First-principles data

Within PBE0-D3(BJ), the gas-phase reaction Se(SiMe3)2 + HF → Se(SiMe3)F + SiHMe3 (remark: not checked against measurements) is found to have a reaction enthalpy at 298 K of 199.5 kJ/mol and a reaction entropy at 298 K and 1 bar of 42 J/(mol K).
the gas-phase reaction Te(iBu)2 → TeH(iBu) + Me2C=CH2 was studied in CCSD(T)//PBE0-D3(BJ) (remark: not checked against measurements), where its reaction enthalpy at 298 K equals 81.4 kJ/mol.
Within PW6B95-D3(BJ)//ωB97X-D3(BJ), the gas-phase oxidative addition Ir(MeCp) + H2 → IrH2(MeCp) (remark: the same calculation in ωB97M-V missed its lab check on transition metals' reaction enthalpies; strong spin-orbit coupling is left out) is found to have a reaction enthalpy at 298 K of -257.8 kJ/mol.
the gas-phase reaction PH2(vinyl) → PH + C2H4 was studied in r²SCAN-D4//PBE0-D3(BJ) (remark: not checked against measurements), where its reaction enthalpy at 298 K equals 193.8 kJ/mol.
Within r²SCAN-D4//ωB97X-D3(BJ), the gas-phase protolysis Si(CH3)3(N(CH3)2) + N2H4 → Si(CH3)2(N(CH3)2)(NHNH2) + CH4 is found to have a reaction enthalpy at 298 K of -74.0 kJ/mol.
the gas-phase oxidative addition of H2 to Rh(acac) to form RhH2(acac) (acac: acetylacetonate) was studied in ωB97M-V//ωB97X-D3(BJ) (remark: this method missed its lab check on transition metals' reaction enthalpies; a ground state's spin is unsure; a species has a lower, rearranged form), where its reaction enthalpy at 298 K equals -64.7 kJ/mol, its Gibbs energy of reaction at 100 °C and 1 bar equals -18.7 kJ/mol, its Gibbs energy of reaction at 200 °C and 1 bar equals -6.2 kJ/mol, its Gibbs energy of reaction at 300 °C and 1 bar equals 6.4 kJ/mol and its Gibbs energy of reaction at 400 °C and 1 bar equals 19.0 kJ/mol.
the gas-phase reaction SiCl3(NHtBu) → SiCl3(NH2) + Me2C=CH2 was studied in ωB97M(2)//PBE0-D3(BJ) (remark: not checked against measurements), where its reaction enthalpy at 298 K equals 70.3 kJ/mol.
Within rev-vdW-DF2//PBE0-D3(BJ), the gas-phase reaction WOF2 → WOF + F is found to have a reaction enthalpy at 298 K of 626.9 kJ/mol.